Computed values

In-Ga-O in the amorphous phase (In:Ga at. ratio 1:1), Ga atom (bonded to 4 O; to 5 O without the defect; 2.48 Å from the defect) at an O vacancy holding one H (charge +1; as H on metal; the missing O was bonded to 1 In and 3 Ga; nearest metals Ga at 1.8 Å, In at 2.0 Å, Ga at 2.5 Å, Ga at 2.7 Å and Ga at 3.0 Å); LAK on r2SCAN geometries (remark: such values missed their lab check; a learned potential made the glass); NQCC C_Q for Ga-71: -13.6 MHz
amorphous-phase InGaZnO4, Ga atom (bonded to 5 O at 1.86 to 1.96 Å), defect-free, quenched sample 6; HSE06 on r2SCAN geometries (remark: such values missed their lab check; a learned potential made the glass); NQCC C_Q for Ga-71: 11.8 MHz
amorphous phase of In-Ga-Zn-O with 1:2:1 cation stoichiometry, Ga atom (bonded to 4 O; to 5 O without the defect; 2.94 Å from the defect) at interstitial H (charge +1; as a hydroxyl; nearest metals Zn at 2.4 Å, In at 2.6 Å, In at 2.6 Å, Ga at 2.9 Å and Ga at 3.0 Å); r2SCAN (remark: such values missed their lab check; a learned potential made the glass); NQCC C_Q for Ga-71: 5.9 MHz; η (EFG): 0.65
amorphous-phase Ga2O3, Ga atom (bonded to 5 O; 3.80 Å from the defect) at an O vacancy (charge +2; the missing O was bonded to 3 Ga; nearest metals Ga at 2.3 Å, Ga at 2.4 Å, Ga at 2.7 Å, Ga at 3.0 Å and Ga at 3.3 Å); r2SCAN (remark: such values missed their lab check; a learned potential made the glass); NQCC C_Q for Ga-71: -17.9 MHz; η (EFG): 0.56
In-Ga-O in the amorphous phase (In:Ga at. ratio 3:1), Ga atom (bonded to 4 O at 1.83 to 1.86 Å), defect-free, quenched sample 3; LAK on r2SCAN geometries (remark: such values missed their lab check; a learned potential made the glass); NQCC C_Q for Ga-71: -13.9 MHz
amorphous In-Ga-Zn oxide (In:Ga:Zn = 2:2:1), Ga atom (bonded to 5 O at 1.86 to 2.06 Å) (the 2nd highest in coupling of 3 such), defect-free, quenched sample 5; r2SCAN (remark: such values missed their lab check; a learned potential made the glass); NQCC C_Q for Ga-71: -12.4 MHz; η (EFG): 0.63
amorphous phase of In-Ga-Zn-O with 1:4:1 cation stoichiometry, Ga atom (bonded to 4 O at 1.82 to 1.95 Å), defect-free, quenched sample 1; HSE06 on r2SCAN geometries (remark: such values missed their lab check; a learned potential made the glass); NQCC C_Q for Ga-71: 14.9 MHz
amorphous In-Ga-Zn oxide (In:Ga:Zn = 1:3:6), Ga atom (bonded to 4 O; 3.20 Å from the defect) at an O vacancy (charge 0; the missing O was bonded to 1 In, 2 Ga and 1 Zn; nearest metals Ga at 1.7 Å, Ga at 1.7 Å, Zn at 1.8 Å, In at 2.7 Å and Ga at 3.2 Å); HSE06 on r2SCAN geometries (remark: such values missed their lab check; a learned potential made the glass); NQCC C_Q for Ga-71: 8.8 MHz
amorphous phase of In-Ga-Zn-O with 1:1:2 cation stoichiometry, Ga atom (bonded to 4 O; 3.58 Å from the defect) at an O vacancy (charge 0; the missing O was bonded to 1 In and 3 Zn; nearest metals In at 1.6 Å, Zn at 1.8 Å, Zn at 2.3 Å, Zn at 2.4 Å and Ga at 3.6 Å); LAK on r2SCAN geometries (remark: such values missed their lab check; a learned potential made the glass); NQCC C_Q for Ga-71: -17.6 MHz
amorphous In-Ga-Zn oxide (In:Ga:Zn = 5:1:3), Ga atom (bonded to 4 O at 1.80 to 1.86 Å), defect-free, quenched sample 2; HSE06 on r2SCAN geometries (remark: such values missed their lab check; a learned potential made the glass); NQCC C_Q for Ga-71: 13.4 MHz
Ga-Zn-O in the amorphous phase (Ga:Zn at. ratio 1:2), Ga atom (bonded to 4 O; 2.95 Å from the defect) at an O vacancy (charge 0; the missing O was bonded to 4 Zn; nearest metals Zn at 1.5 Å, Zn at 1.5 Å, Zn at 1.8 Å, Ga at 2.9 Å and Zn at 3.0 Å); HSE06 on r2SCAN geometries (remark: such values missed their lab check; a learned potential made the glass); NQCC C_Q for Ga-71: -11.2 MHz
In-Ga-O in the amorphous phase (In:Ga at. ratio 1:5), Ga atom (bonded to 4 O; to 6 O without the defect; 2.00 Å from the defect) at an O vacancy (charge +2; the missing O was bonded to 2 In and 2 Ga; nearest metals Ga at 2.0 Å, In at 2.4 Å, In at 3.0 Å, Ga at 3.1 Å and In at 3.3 Å); HSE06 on r2SCAN geometries (remark: such values missed their lab check; a learned potential made the glass; includes a lasting rearrangement of the glass); NQCC C_Q for Ga-71: -40.4 MHz
amorphous In-Ga oxide (In:Ga = 1:2), Ga atom (with a share of the trapped electrons; neighbours O at 1.87, 1.88 and 1.92 Å; nearest metal In at 2.54 Å; 1.44 Å from the defect) at an O vacancy (charge 0; the missing O was bonded to 1 In and 2 Ga; nearest metals Ga at 1.4 Å, Ga at 2.0 Å, In at 2.1 Å, Ga at 3.4 Å and Ga at 3.4 Å); r2SCAN (remark: such values missed their lab check; a learned potential made the glass); NQCC C_Q for Ga-71: -16.0 MHz; η (EFG): 0.88
Ga-Zn-O in the amorphous phase (Ga:Zn at. ratio 5:1), Ga atom (bonded to 4 O; 3.86 Å from the defect) at an O vacancy holding one H (charge +1; as H on metal; the missing O was bonded to 3 Ga; nearest metals Ga at 1.8 Å, Ga at 2.0 Å, Ga at 2.0 Å, Zn at 3.2 Å and Ga at 3.4 Å); r2SCAN (remark: such values missed their lab check; a learned potential made the glass; includes a lasting rearrangement of the glass); NQCC C_Q for Ga-71: -12.9 MHz; η (EFG): 0.79
amorphous In-Ga oxide (In:Ga = 2:1), Ga atom (bonded to 5 O; 2.50 Å from the defect) at interstitial H (charge -1; as a hydroxyl; nearest metals In at 2.5 Å, Ga at 2.5 Å, In at 2.6 Å, In at 2.6 Å and In at 2.9 Å); r2SCAN (remark: such values missed their lab check; a learned potential made the glass; it may ionize in a larger cell; metals trap two of the electrons, and in HSE06 such forms are almost never as stable as charge +1; includes a lasting rearrangement of the glass); NQCC C_Q for Ga-71: 20.2 MHz; η (EFG): 0.28
amorphous In-Ga-Zn oxide (In:Ga:Zn = 4:1:1), Ga atom (bonded to 4 O; to 5 O without the defect; 3.37 Å from the defect) at an O vacancy (charge +2; the missing O was bonded to 3 In and 1 Ga; nearest metals Ga at 1.6 Å, In at 2.1 Å, In at 2.5 Å, In at 2.8 Å and In at 3.3 Å); LAK on r2SCAN geometries (remark: such values missed their lab check; a learned potential made the glass); NQCC C_Q for Ga-71: 23.8 MHz